crystal, space group, functional, bulk modulus [GPa]
AlMn₂, Cmcm, r²SCAN, 72